{"formula": "RbNaCdO2", "case": "slab cut parallel to the (001) plane, film thickness ~7 Å, plane indexed on the ordered lattice, Tl replacing the outermost Rb atoms", "xc": "PBEsol", "average nearest-neighbor distance [Å]": 2.203, "thickness between the outermost atoms [Å]": 5.319, "shortest interatomic distance between a substituted site and the remainder of the film [Å]": 2.267}